DFT results

## cubic Cu(100)/TiO2(100) (P4_2/mnm) interface, coincidence cell 3
r2SCAN+rVV10 with HSE06 band edges results
remark: this method failed a lab check: a barrier's change between two metals on one substrate
φBn: 0.465 eV
φBp: 2.91 eV

## CaFI/ZrSSe van der Waals heterostructure
r2SCAN+rVV10 results
binding energy per unit area: 11.2 meV/Å²
interlayer distance d: 3.66 Å
interfacial dipole shift: -0.104 eV

## cubic CaO(100) on tetragonal Si3Ge(110) [diamond structure (100)]
r2SCAN+rVV10 with HSE06 band edges results
band offset VBM(CaO) − VBM(Si3Ge): -3.66 eV
band offset CBM(CaO) − CBM(Si3Ge): 0.825 eV

## Fd-3m Ti2C(110) on Pm-3m K3AuO(110)
r2SCAN+rVV10 results
remark: this method failed a lab check: work of separation
separation work: 2.08 J/m2